Formula  Symmetry  Functional  Remark  m_e* [mₑ]
orthorhombic B2Se2ClF  Amm2, no. 38  DFT-LDA  doubtful  0.55
SrMg2H6  P-31m  LDA (VWN)  -  0.49
tetragonal Zn3MgSe4  P-4m2, no. 115  r2SCAN+D3(BJ)  -  0.15
Na2LiRhH6  Fm-3m  vdW-DF3-opt1  -  0.70